Calculated properties

Li₅HF₄ (C2/m); r2SCAN; formation energy -2.67 eV/atom
ScK₂H₅ (P4/mmm); RPA@r2SCAN; formation energy -0.33 eV/atom
SnZr₂S₄Te₂ (Cm); r2SCAN (remark: doubtful: it includes the strain energy of another functional's geometry); formation energy -1.10 eV/atom
CuScSr₂O₆ (Fm3̄m); r2SCAN; formation energy -2.32 eV/atom
Mg₄Mn₄WCr₃Mo₄ (P4̄3m); PBEsol (remark: doubtful); formation energy 0.38 eV/atom
CuHfSi (Pnma); PBEsol; formation energy -0.67 eV/atom
AlNi₈ (I4/mmm); PET-OMat-S (machine-learned potential); formation energy -0.18 eV/atom
PdBaP (P6₃/mmc); r2SCAN; formation energy -1.08 eV/atom
ZnNi₃Hf₄ (P4/mmm); PBEsol; formation energy -0.36 eV/atom
SnPt₂Mn (Fm3̄m); RPA@PBEsol (remark: doubtful: it includes the strain energy of another functional's geometry); formation energy -0.51 eV/atom
B₅Al₂Sb₇ (I4̄m2); r2SCAN; formation energy 0.28 eV/atom
AgMo₄ (I4/m); BEEF-vdW; formation energy 0.38 eV/atom
In₄Ni₂LuY (Amm2); r2SCAN; formation energy -0.51 eV/atom
CsIBr6 (R-3); PET-MAD-S 1.6 (machine-learned potential); formation energy -0.67 eV/atom
Cd₇Pd₃ (Im3̄m); LAK (remark: doubtful: it includes the strain energy of another functional's geometry); formation energy -0.17 eV/atom
PtPd₂CoGe₈ (C2); HSE06 (remark: doubtful: it includes the strain energy of another functional's geometry); formation energy -0.19 eV/atom
CH₃Br (Cmc2₁); LDA; formation energy -0.29 eV/atom
Cs2TaBr4I2 (I4/mmm); PBEsol; formation energy -1.38 eV/atom
VP₂O₆F₂ (P3̄); r2SCAN+D3(BJ); formation energy -2.60 eV/atom
AuHf₃ (P4/mmm); LDA (remark: doubtful: it includes the strain energy of another functional's geometry); formation energy -0.31 eV/atom
ZrHfN₂ (C2/m); PBEsol; formation energy -1.98 eV/atom
In₅Ti₄Zn (P4/mmm); MACE-MPA-0 (machine-learned potential); formation energy -0.08 eV/atom
ZnLuPO (R3̄m); MACE-MPA-0 (machine-learned potential); formation energy -1.94 eV/atom
Cs2SiF6 (Fm-3m); SevenNet-0 (machine-learned potential); formation energy -3.14 eV/atom; vs experiment: formation enthalpy -2801 kJ/mol, or -3.226 eV/atom (298 K)
V₂NiSe₆ (C2/m); optPBE-vdW (remark: doubtful: it includes the strain energy of another functional's geometry); formation energy -0.52 eV/atom
MoW₄TaN₆ (P6̄m2); PBEsol; formation energy -0.51 eV/atom
PdAu2Zn2 (R-3m); HSE06 (remark: doubtful: it includes the strain energy of another functional's geometry); formation energy -0.39 eV/atom
Sc2TaCo2 (Cmmm); HSE06; formation energy 0.07 eV/atom
GaBiAg₂Se₄ (P1̄), P1̄ ordered phase; PBEsol; formation energy -0.29 eV/atom
Ni₃ZnS₄ (P4̄3m); MACE-MPA-0 (machine-learned potential); formation energy -0.23 eV/atom
FeZrSb (P6₃mc); SCAN+rVV10 (remark: doubtful); formation energy -0.48 eV/atom
Pb₂Si₂CGe₃ (Cmm2); HSE06 (remark: doubtful: it includes the strain energy of another functional's geometry); formation energy 0.51 eV/atom